DFT results

formula; system; functional; remark; result
InP:Mg (F-43m, N_Mg = 7.3×10²⁰ cm⁻³, 3.7% of In sites); periodic array of neutral dopants, at the undoped r2SCAN+rVV10 lattice, no spin-orbit coupling; TASK on r²SCAN geometries; not checked against measurements; hole–dopant coupling strength (RMS matrix element × cell volume, Δk = 0.62 Å⁻¹, 0.28 eV from the VBM) 6 eV Å³
2H-WS2 (P63/mmc) with As on 1% of the S sites (3.7×10²⁰ cm⁻³); bulk layered crystal, periodic array of neutral dopants, at the undoped r2SCAN+rVV10 lattice, no spin-orbit coupling; TASK on r²SCAN+rVV10 geometries; not checked against measurements; hole–dopant coupling strength (RMS matrix element × cell volume, Δk = 0.46 Å⁻¹, 0.34 eV from the VBM) 97 eV Å³
B-doped Ge (Fd-3m, 2.0×10²⁰ cm⁻³, 0.463 at.% substitutional B); periodic array of neutral dopants, at the undoped r2SCAN lattice, no spin-orbit coupling, conduction band edge taken at L; LAK on r²SCAN geometries; not checked against measurements; hole–dopant coupling strength (RMS matrix element × cell volume, Δk = 0.37 Å⁻¹, 0.16 eV from the VBM) 45 eV Å³
3C polytype of SiC (F-43m) in which aluminum substitutes for 0.926% of the carbon atoms (4.5×10²⁰ dopants per cm³); periodic array of neutral dopants, at the undoped r2SCAN lattice, no spin-orbit coupling; LAK on r²SCAN geometries; not checked against measurements; hole–dopant coupling strength (RMS matrix element × cell volume, Δk = 0.48 Å⁻¹, 0.05 eV from the VBM) 81 eV Å³
GaAs:Mg (F-43m, N_Mg = 6.9×10²⁰ cm⁻³, 3.12% of Ga sites); periodic array of neutral dopants, at the undoped r2SCAN lattice, no spin-orbit coupling; TASK on r²SCAN geometries; not checked against measurements; hole–dopant coupling strength (RMS matrix element × cell volume, Δk = 0.55 Å⁻¹, 0.27 eV from the VBM) 41 eV Å³
SiGe:Al (F-43m, N_Al = 8.7×10²⁰ cm⁻³, 3.7% of Ge sites); ordered alloy, periodic array of neutral dopants, at the undoped r2SCAN lattice, no spin-orbit coupling; LAK on r²SCAN geometries; not checked against measurements; hole–dopant coupling strength (RMS matrix element × cell volume, Δk = 0.65 Å⁻¹, 0.43 eV from the VBM) 40 eV Å³
InP (F-43m) with C on 3.7% of the P sites (7.3×10²⁰ cm⁻³); periodic array of neutral dopants, at the undoped r2SCAN+rVV10 lattice, no spin-orbit coupling; HSE06 on r²SCAN geometries; not checked against measurements; hole–dopant coupling strength (RMS matrix element × cell volume, Δk = 0.62 Å⁻¹, 0.28 eV from the VBM) 6 eV Å³
SiGe (F-43m) with In on 3.12% of the Si sites (7.3×10²⁰ cm⁻³); ordered alloy, periodic array of neutral dopants, at the undoped r2SCAN lattice, no spin-orbit coupling; r2SCAN; not checked against measurements; hole–dopant coupling strength (RMS matrix element × cell volume, Δk = 0.57 Å⁻¹, 0.34 eV from the VBM) 110 eV Å³
InAs:Si (F-43m, N_Si = 5.6×10²⁰ cm⁻³, 3.12% of As sites); periodic array of neutral dopants, at the undoped r2SCAN+rVV10 lattice, no spin-orbit coupling; TASK on r²SCAN geometries; not checked against measurements; hole–dopant coupling strength (RMS matrix element × cell volume, Δk = 0.52 Å⁻¹, 0.24 eV from the VBM) 75 eV Å³
Si3Ge (P-4m2) with In on 12.5% of the Ge sites (1.5×10²¹ cm⁻³); ordered alloy, periodic array of neutral dopants, at the undoped r2SCAN lattice, no spin-orbit coupling; r2SCAN; not checked against measurements; hole–dopant coupling strength (RMS matrix element × cell volume, Δk = 0.81 Å⁻¹, 0.34 eV from the VBM) 140 eV Å³
2H-WSe₂ (P63/mmc) substitutionally doped with tantalum to 5.0×10²⁰ cm⁻³ (3.12% of the tungsten sites); bulk layered crystal, periodic array of neutral dopants, at the undoped r2SCAN+rVV10 lattice, no spin-orbit coupling; r²SCAN on r²SCAN+rVV10 geometries; not checked against measurements; hole–dopant coupling strength (RMS matrix element × cell volume, Δk = 0.95 Å⁻¹, 0.27 eV from the VBM) 44 eV Å³
Ge (Fd-3m) with Ga on 3.12% of the Ge sites (1.4×10²¹ cm⁻³); periodic array of neutral dopants, at the undoped r2SCAN lattice, no spin-orbit coupling, conduction band edge taken at L; TASK on r²SCAN geometries; not checked against measurements; hole–dopant coupling strength (RMS matrix element × cell volume, Δk = 0.78 Å⁻¹, 0.40 eV from the VBM) 79 eV Å³
SiGe:Ga (F-43m, N_Ga = 3.7×10²⁰ cm⁻³, 1.56% of Ge sites); ordered alloy, periodic array of neutral dopants, at the undoped r2SCAN lattice, no spin-orbit coupling; LAK on r²SCAN geometries; not checked against measurements; hole–dopant coupling strength (RMS matrix element × cell volume, Δk = 0.49 Å⁻¹, 0.26 eV from the VBM) 49 eV Å³
GaAs:Cd (F-43m, N_Cd = 3.4×10²⁰ cm⁻³, 1.56% of Ga sites); periodic array of neutral dopants, at the undoped r2SCAN lattice, no spin-orbit coupling; LAK on r²SCAN geometries; not checked against measurements; hole–dopant coupling strength (RMS matrix element × cell volume, Δk = 0.48 Å⁻¹, 0.20 eV from the VBM) 61 eV Å³
InAs (F-43m) with C on 1.56% of the As sites (2.8×10²⁰ cm⁻³); periodic array of neutral dopants, at the undoped r2SCAN+rVV10 lattice, no spin-orbit coupling; TASK on r²SCAN geometries; not checked against measurements; hole–dopant coupling strength (RMS matrix element × cell volume, Δk = 0.45 Å⁻¹, 0.17 eV from the VBM) 13 eV Å³
3C polytype of SiC (F-43m) in which aluminum substitutes for 1.56% of the carbon atoms (7.6×10²⁰ dopants per cm³); periodic array of neutral dopants, at the undoped r2SCAN lattice, no spin-orbit coupling; r2SCAN; not checked against measurements; hole–dopant coupling strength (RMS matrix element × cell volume, Δk = 0.62 Å⁻¹, 0.14 eV from the VBM) 24 eV Å³
InAs:Be (F-43m, N_Be = 6.6×10²⁰ cm⁻³, 3.7% of In sites); periodic array of neutral dopants, at the undoped r2SCAN+rVV10 lattice, no spin-orbit coupling; TASK on r²SCAN geometries; not checked against measurements; hole–dopant coupling strength (RMS matrix element × cell volume, Δk = 0.60 Å⁻¹, 0.28 eV from the VBM) 5 eV Å³
InAs (F-43m) with a substitutional beryllium concentration of 1.1×10²¹ cm⁻³ (6.25% of the indium sublattice); periodic array of neutral dopants, at the undoped r2SCAN+rVV10 lattice, no spin-orbit coupling; HSE06 on r²SCAN geometries; not checked against measurements; hole–dopant coupling strength (RMS matrix element × cell volume, Δk = 0.73 Å⁻¹, 0.26 eV from the VBM) 12 eV Å³
In-doped Ge (Fd-3m, 2.0×10²⁰ cm⁻³, 0.463 at.% substitutional In); periodic array of neutral dopants, at the undoped r2SCAN lattice, no spin-orbit coupling, conduction band edge taken at L; r2SCAN; not checked against measurements; hole–dopant coupling strength (RMS matrix element × cell volume, Δk = 0.37 Å⁻¹, 0.16 eV from the VBM) 120 eV Å³
B-doped Ge (Fd-3m, 8.1×10²⁰ cm⁻³, 1.85 at.% substitutional B); periodic array of neutral dopants, at the undoped r2SCAN lattice, no spin-orbit coupling, conduction band edge taken at L; HSE06 on r²SCAN geometries; not checked against measurements; hole–dopant coupling strength (RMS matrix element × cell volume, Δk = 0.64 Å⁻¹, 0.47 eV from the VBM) 8 eV Å³
InP:Be (F-43m, N_Be = 3.1×10²⁰ cm⁻³, 1.56% of In sites); periodic array of neutral dopants, at the undoped r2SCAN+rVV10 lattice, no spin-orbit coupling; r2SCAN; not checked against measurements; hole–dopant coupling strength (RMS matrix element × cell volume, Δk = 0.46 Å⁻¹, 0.16 eV from the VBM) 16 eV Å³
InAs (F-43m) with a substitutional zinc concentration of 1.1×10²¹ cm⁻³ (6.25% of the indium sublattice); periodic array of neutral dopants, at the undoped r2SCAN+rVV10 lattice, no spin-orbit coupling; HSE06 on r²SCAN geometries; not checked against measurements; hole–dopant coupling strength (RMS matrix element × cell volume, Δk = 0.73 Å⁻¹, 0.26 eV from the VBM) 35 eV Å³
Ge (Fd-3m) with Tl on 1.56% of the Ge sites (6.8×10²⁰ cm⁻³); periodic array of neutral dopants, at the undoped r2SCAN lattice, no spin-orbit coupling, conduction band edge taken at L; TASK on r²SCAN geometries; not checked against measurements; hole–dopant coupling strength (RMS matrix element × cell volume, Δk = 0.55 Å⁻¹, 0.38 eV from the VBM) 130 eV Å³
Al-doped Si₃Ge (P-4m2, 2.08% of Ge sites substituted, 2.5×10²⁰ cm⁻³); ordered alloy, periodic array of neutral dopants, at the undoped r2SCAN lattice, no spin-orbit coupling; r2SCAN; not checked against measurements; hole–dopant coupling strength (RMS matrix element × cell volume, Δk = 0.40 Å⁻¹, 0.08 eV from the VBM) 200 eV Å³